Simulation summary

According to DFT-r2SCAN, ZnSrBaO2Br2 (Cm, #8) has a mean electron effective mass of 0.39 electron masses.

At the PET-OMat-S (machine-learned potential) level, Nb4Al (C2/m, #12) (remark: without LO-TO splitting) shows a highest zone-center phonon frequency of 275 cm⁻¹.

According to GW (G0W0@r2SCAN), AlInScN3 (P3m1, #156) (-1% (0001) biaxial strain) has a calculated band gap of 2.92 eV.

At the SevenNet-l3i5 (machine-learned potential) level, Pb2ZnSe3 (P-3m1, #164) shows a volume of 26.1 Å³ per atom.